According to r²SCAN with the coupling to phonons, CaInSi [P3m1] (spin-orbit: if heavy) has a Sommerfeld coefficient γ (r2SCAN, SOC-corrected where applicable) of 5.05 mJ/(mol K²).
According to r²SCAN with the coupling to phonons, the Li-Cu compound Li2Cu [#69] (spin-orbit: if heavy) has a Sommerfeld coefficient γ (r2SCAN, SOC-corrected where applicable) of 3.19 mJ/(mol K²).